Calculated properties

| Compound | Symmetry | Case | Method | Surface energy [J/m2] |
|---|---|---|---|---|
| trigonal Ti$_2$NbAl$_3$ (10$\bar{1}$0) surface | P$\bar{3}$m1 | 7.8 Å thick film | r2SCAN meta-GGA | 2.03 |